Task: estimate the LAK on r2SCAN geometries result for the nearest metal to an H on metal at an O vacancy holding two H (charge 0) in a-In-Zn-O (cation ratio In:Zn = 1:5) (remark: such values missed their lab check; a learned potential made the glass).
Answer: size of the quadrupole coupling C_Q of ⁶⁷Zn (mean over 10 sites where that is Zn) 21.3 MHz, size of the quadrupole coupling C_Q of ⁶⁷Zn (lowest of 10 sites where that is Zn) 9.4 MHz, size of the quadrupole coupling C_Q of ⁶⁷Zn (highest of 10 sites where that is Zn) 55.5 MHz and scatter (1σ) of the size of the quadrupole coupling C_Q of ⁶⁷Zn (over 10 sites where that is Zn) 14.5 MHz

Task: estimate the r2SCAN meta-GGA result for the metal atom (of those within 4 Å) whose 1s level changes most at interstitial H (charge +1) in amorphous In-Ga-Zn oxide (In:Ga:Zn = 1:3:2) (remark: such values missed their lab check; a learned potential made the glass; some sites include a lasting rearrangement of the glass).
Answer: size of the quadrupole coupling C_Q of ⁶⁷Zn (mean over 15 sites where that is Zn) 28.0 MHz, size of the quadrupole coupling C_Q of ⁶⁷Zn (lowest of 15 sites where that is Zn) 16.1 MHz, size of the quadrupole coupling C_Q of ⁶⁷Zn (highest of 15 sites where that is Zn) 51.7 MHz, scatter (1σ) of the size of the quadrupole coupling C_Q of ⁶⁷Zn (over 15 sites where that is Zn) 11.0 MHz, size of the quadrupole coupling C_Q of ⁷¹Ga (mean over 15 sites where that is Ga) 17.4 MHz and size of the quadrupole coupling C_Q of ⁷¹Ga (lowest of 15 sites where that is Ga) 5.6 MHz